Calculated properties

MgHg2Zn3Te6 (space group P3m1), V_Te[0] (site 5 of 6), 48 atoms per supercell by DFT-HSE06 → computed largest spacing between adjacent energy levels near the Fermi level 0.464 eV, computed ε(lowest unoccupied) − ε(highest occupied) 0.464 eV
HfRhAs (space group P-62m) by DFT-PBEsol → heat of formation -0.97 eV atom⁻¹
Au2AgAlTe4 (space group I-42m), V_Te[0], 32-atom simulation cell, with respect to the elemental phases by DFT-r2SCAN → E_f 1.27 eV
ThNI, Br substituting for I in a sheet, 25% Br by HISS+SOC → conduction band minimum below the vacuum level 2.45 eV
La2SbSe (space group P4/mmm), V_La[0] (next to 4 Sb and 2 Se), 32-atom simulation cell, with respect to the elemental phases by optB88-vdW → E_f 3.21 eV
CuHg2InSe4 (space group Cm), V_Cu[0], 32-atom simulation cell, with respect to the elemental phases by PBEsol+D3(BJ) (remark: doubtful: it includes the strain energy of another functional's geometry) → E_f 0.33 eV
TlInSe(100) surface (space group C2/m), film thickness 10.8 Å by DFT (LDA) → conduction band minimum below the vacuum level 3.46 eV
HgSn3SbP(010) surface (space group P2_1/m), film thickness 4.0 Å by GAM (remark: doubtful: it includes the strain energy of another functional's geometry) → surface energy per unit area 0.10 J/m2
ZrTi5C6 (space group P-3m1), V_C[0] (site 2 of 3), 48 atoms per supercell by DFT-HSE06 → density of states within about 0.4 eV of the Fermi energy 0.137 states/eV per atom
Ti2ZnGa (space group P4/mmm), Ga_Ti[0], 32-atom simulation cell, with respect to the elemental phases by DFT-r2SCAN → E_f 0.41 eV
L12 Fe3Ga, Hg_Ga, 1/8 substitution by DFT-HSE06 → density of states within about 0.4 eV of the Fermi energy 0.453 states/eV per atom, degree of spin polarisation around EF -40.49 %, net spin magnetic moment per cell 69.67 Bohr magnetons, largest atomic spin magnetic moment 3.123 Bohr magnetons
CaNiIn4(110) surface (space group Cmcm), film thickness 4.2 Å by DFT-PBEsol → work function 3.91 eV
LaIr2Si2 (space group Fmmm) by DFT-r2SCAN → a 5.845 Å, b-axis length 5.843 Å, lattice constant c 10.34 Å, calculated density 10.90 g cm⁻³, ⟨dNN⟩ 2.575 Å, average nearest-neighbor distance around La (CN = 16) 3.261 Å
In5GaAs5Sb (space group Cm) by DFT-r2SCAN → a 16.05 Å, b-axis length 4.315 Å, lattice constant c 10.27 Å
Ba2SrMg (space group P4mm), (110) surface, 9.0 Å film by DFT-r2SCAN → ⟨dNN⟩ 3.805 Å, slab thickness d between the centres of the outermost atoms 6.447 Å, closest atom–atom distance 3.493 Å
Co2Pt6Ni(010) surface (space group Fmmm), film thickness 22.5 Å by BEEF-vdW → work function 5.61 eV
ZrRuRhGa(110) surface (space group F-43m), film thickness 8.8 Å by DFT-HSE06 → computed energy band gap 0.00 eV
VHf2NbO8 (space group Cmm2), Vac_O[0] (site 2 of 4), 24 atoms per supercell by DFT-PBEsol → density of states within about 0.4 eV of the Fermi energy 0.356 states/eV per atom, degree of spin polarisation around EF 85.91 %, net spin magnetic moment per cell 6 Bohr magnetons, largest atomic spin magnetic moment 2.185 Bohr magnetons
thortveitite-type scandium pyrogermanate, Pd_Ge, 1/6 substitution by DFT-r2SCAN (remark: doubtful: two programs disagree under PBEsol) → substitution energy 6.13 eV
Pd8AuSn2 (space group Immm) by DFT-r2SCAN → density of states within about 0.4 eV of the Fermi energy 0.397 states/eV per atom
UCuGe(11-20) surface (space group P-6m2), film thickness 8.2 Å by DFT-PBEsol → density of states within about 0.2 eV of the Fermi energy 2.551 states/eV per atom, degree of spin polarisation around EF 68.68 %, largest atomic spin magnetic moment 2.217 Bohr magnetons
GdSI, Cl_S in a sheet, 1/12 substitution by DFT-PBEsol (remark: doubtful) → work function 4.59 eV
La2NiAu2 (space group C2/m) by DFT-PBEsol → density of states within about 0.2 eV of the Fermi energy 0.575 states/eV per atom, Voigt–Reuss–Hill shear modulus 21.73 GPa, isotropic Young's modulus in the Voigt–Reuss–Hill (VRH) scheme 59.70 GPa, Poisson's ratio (Hill) 0.373, aggregate compressional wave velocity VP 3.212 km/s, isotropic aggregate VS 1.444 km/s
LaPd8In2(010) surface (space group P-1), film thickness 12.3 Å by AM05 (remark: doubtful: it includes the strain energy of another functional's geometry) → surface energy per unit area 1.45 J/m2